Simulation summary

hydroxylated monoclinic HfO2(-111), with 2.3 terminal OH and 2.3 bridging OH per nm², C atom (in C2H7OSi; bonded to 3 H and Si; one of 2 alike) of the adsorbed product of the step O-SiMe2(NMe2)* + H2O → O-SiMe2(OH)* + HNMe2 (earlier: SiMe2(NMe2)2 binds at O-H and loses NMe2 as HNMe2), coverage 0.76 per nm² by HSE06 ΔSCF on r2SCAN+rVV10 geometries (remark: not checked against measurements; the product may have lower forms) -> C 1s core-level binding energy minus that of C bonded to 3 H and one Si in SiMe2(NMe2)2(g) -0.25 eV
uncovered (111) face of iridium, C atom (bonded to 2 H and 2 C) of intact adsorbed CpH, coverage 0.98 per nm² by RPBE ΔSCF on r2SCAN+rVV10 geometries (remark: not checked against measurements) -> core-level C 1s binding-energy shift (relative to C bonded to 2 H and 2 C in gaseous CpH, after adding the adsorbate-free surface's work function) -1.51 eV